{"formula": "RhPd₄Ga₂Ge", "sg": "Pbam, orthorhombic", "case": "(1 0 0)-oriented surface", "xc": "r2SCAN+rVV10", "work function Φ [eV]": 4.6}
{"formula": "Co2RuAl3", "sg": "P-3m1", "case": "(11-20) surface, no spin", "xc": "r²SCAN", "work function Φ [eV]": 4.8}
{"formula": "NiHf₁₁O₂₄", "sg": "P1̄, triclinic", "xc": "r²SCAN", "bulk modulus B [GPa]": 218}
{"formula": "BeGaAsTe", "sg": "I212121", "xc": "r2SCAN+rVV10", "calculated density [g/cm3]": 5.19, "cohesive energy per atom [eV/atom]": 3.51}